Computed values

* Ba2Sr2Ga3Al3O12Te (space group No. 195): DFT-HSE06 theoretical minimum direct band gap 3.39 eV, theoretical band gap including spin-orbit coupling 3.19 eV
* NF3 (space group No. 203): DFT-HSE06 theoretical minimum direct band gap 9.44 eV
* BaRu2O8 (space group No. 70): DFT-HSE06 theoretical minimum direct band gap 1.44 eV
* normal spinel MgIn2S4: DFT-HSE06 theoretical minimum direct band gap 2.78 eV, crystallographic density Dx 4.04 g cm⁻³, energy relative to the most stable decomposition products 7 meV/atom; vs experiment: density = 4.132 g/cm³ (spinel, X-ray density)
* MgBe3Se4 (space group No. 121): DFT-HSE06 theoretical minimum direct band gap 3.51 eV, theoretical band gap including spin-orbit coupling 3.36 eV
* Be4WO7 (space group No. 216): DFT-HSE06 theoretical minimum direct band gap 4.15 eV, theoretical band gap including spin-orbit coupling 4.01 eV
* MgHg2CdS4 (space group No. 121): DFT-HSE06 theoretical minimum direct band gap 1.73 eV
* AgAlSi2P4 (space group No. 31): HSE06+D3 theoretical minimum direct band gap 1.54 eV, crystallographic density Dx 3.46 g cm⁻³, energy relative to the most stable decomposition products 53 meV/atom